{"compound": "Ru(acac)2(CO)2/purge/N2H4/purge cycle for thermal ALD of Ru on Ru(0001)", "system": "doses: 10 Pa for 2 s then 100 Pa for 10 s, with 5 s purges, acac: acetylacetonate", "method": "a mean-field microkinetic model on RPBE//rev-vdW-DF2 (worse than guessing on published processes)", "remark": "this model missed its lab check; the model has no sink for the precursor's carbon, so any that stays limits growth; no growth of Ru; that may be false, as this functional puts deposition too far uphill", "net Ru growth per cycle (100 °C) [atoms/nm²]": 0.00, "net Ru growth per cycle (200 °C) [atoms/nm²]": 0.00, "net Ru growth per cycle (300 °C) [atoms/nm²]": 0.00, "net Ru growth per cycle (400 °C) [atoms/nm²]": 0.00}